First-principles data

RuWSi4 (#12) by DFT-LDA → mean distance d_avg of the 10 nearest atoms from the Ru site 2.569 Å
Ni3RuSi4 (#6) by r2SCAN meta-GGA → mean distance d_avg of the 10 nearest atoms from the Ru site 2.559 Å
ordered RuGe0.125Si0.875 (#8) by DFT (PBEsol) → mean distance d_avg of the 10 nearest atoms from the Ru site 2.639 Å
CoRuGeSi (Pm) by DFT (PBE) → mean distance d_avg of the 10 nearest atoms from the Ru site 2.637 Å
Ru2GeSi (P21/m) by DFT (PBE) → mean distance d_avg of the 10 nearest atoms from the Ru site 2.694 Å